Computed values

PBEsol+DMFT gives Te on the Se site (3-fold site) in SrMo6Se8 (space group R-3, rhombohedral) (1 in 16) a max. long-lived d moment (PM state) of 0.137 μB and a largest unscreened (instantaneous) d-shell local moment of 1.725 μB.